Computed values

trigonal ordered In0.75Ga0.25P0.25As0.75 (11-20) surface in P3m1, 6.3 Å slab | r2SCAN | surface energy 0.6 J/m2
CdZn4SeTe4 in R3m | r2SCAN+SOC | conduction-band effective mass 0.12 m₀
tetragonal LaRuGe (1 0 0) surface in P4/nmm, 12.9 Å slab | r2SCAN+SOC | E_vac − EF 3.1 eV
In3GaAl2AsP5 in Cm | HSE06 | ρ 4.146 g cm⁻³ | mean nearest-neighbour distance 2.418 Å | lattice constant a 13.40 Å | unit-cell edge length b 4.036 Å | cell length c 11.44 Å | angle β between the conventional lattice vectors a and c 115.4 degrees
hexagonal BaSr2Ag6 in P6/mmm | PBEsol (remark: without LO-TO splitting) | highest-frequency Γ mode without LO–TO splitting 159 cm-1
Ge5Se5S in Cm | PBEsol | ΔHf -0.2 eV/atom
orthorhombic Ta2Au in Fmmm | HSE06 | N(E) within ~0.4 eV of EF 0.519 states/eV per atom
BaCu2O2 in I41/amd, Co substituting for Cu, 1 in 12 | vdW-DF | substitution energy 0.6 eV